Simulation summary

When polar orthorhombic (Pca21) HfO2 with Al on 6.25% of the cation sites and compensating vacancies on 1.56% of the O sites (uniform switching through the tetragonal structure, (111) film, ε_biax = -2%, one quasirandom Hf30Al2O63 cell) is calculated with r2SCAN+rVV10 (remark: not checked against measurements; the polar phase is strongly distorted; the tetragonal structure is distorted), the switching barrier is 41.2 meV per formula unit, the energy of the reversed state relative to the start, with the dopants left in place is 34.8 meV per formula unit, the spontaneous polarization (half the charge switched along c) is 40.9 μC/cm² and the spontaneous polarization (normal to the film) is 24.7 μC/cm².